First-principles data

r²SCAN+rVV10 gives Ge dangling bond back-bonded to two Ge and one O near the HfO2/Ge(001) interface (0.4 Å into the Ge from interface 2, the lower (001) face of Ge against HfO2, total charge 0, reaction: Ge-H + H2O → Ge-OH + H2) (remark: one path at one site in one model; an end point may not be fully relaxed; may include a change elsewhere in the stack; the path dips below its start; not checked against measurements) an energy of the initial state relative to the neutral passivated site alone and H2O in the gas of -0.26 eV.
DFT-r2SCAN predicts that a near-interface Ge dangling bond with three Ge back-bonds at GeO2/Ge(001) (0.9 Å into the Ge from interface 1, total charge 0, reaction: Ge-Cl + H2O → Ge-OH + HCl) (remark: one path at one site in one model; not checked against measurements) has an energy of the initial state relative to the neutral passivated site alone and H2O in the gas of -0.25 eV and an energy of the transition state relative to the neutral passivated site alone and H2O in the gas of 0.70 eV.